compound; symmetry; method; heat of formation [eV atom⁻¹]
Sc4Ni5Sn4; P-43m; DFT (PBE); -0.6
kesterite Cu2CdGeS4; -; HSE06 hybrid DFT; -0.5